Computed values

1. In2SbBi in R3m, (11-20) facet, 7.2-Å-thick slab: HSE06 calculated energy band gap 0.66 eV
2. TaCu in R-3m, (11-20) facet, 6.9-Å-thick slab: RPBE calculated energy band gap 0.00 eV
3. L12 FePd3 in Pm-3m, (111) facet, 9.0-Å-thick slab: LDA (VWN) electronic density of states near the Fermi level (within about 0.2 eV) 0.944 states/eV per atom, electron spin polarization in an energy window around EF -49.33 %, maximum local spin moment 3.283 μB
4. NiFe in P4/nmm, (110) facet, 5.3-Å-thick slab: LDA electron work function 4.62 eV
5. rock-salt InP, neutral In-on-P antisite, In-rich limit, 32-atom supercell: LDA (remark: doubtful) E_form 0.10 eV
6. CaF2 in Fm-3m, Cl substituting for F, 1 in 32: SevenNet-l3i5 (machine-learned potential) substitution energy E_sub 3.36 eV
7. B2 AgCd, (110) facet, 11.7-Å-thick slab: WC electron work function 4.53 eV
8. NiCu in P-6m2, (11-20) facet, 6.2-Å-thick slab: GGA-PBEsol mean NN distance 2.379 angstrom, slab thickness between the outermost nuclei 4.891 angstrom, closest atom–atom distance 2.313 angstrom
9. ordered TiSi0.75Ge0.25 in Fmmm, Ta incorporated on the Ti sublattice (site 2 of 2), 1 out of 16: r2SCAN+SOC (remark: doubtful: it includes the strain energy of another functional's geometry) substitution energy E_sub 0.71 eV
10. SiGe in Imm2, Sb substituting for Ge, under +1.2% of biaxial strain in the (110) plane, 1 in 16: GGA-PBEsol substitution energy E_sub 0.95 eV
11. Ti4CN in I-4m2, (100) surface, 8.3 Å film: GGA-PBEsol surface energy 2.03 J/m²
12. SC16 AlAs, (001) facet, 10.4-Å-thick slab: GGA-PBEsol ionization potential 5.37 eV; vs observed: AlAs (F-43m): ionisation energy = 6 eV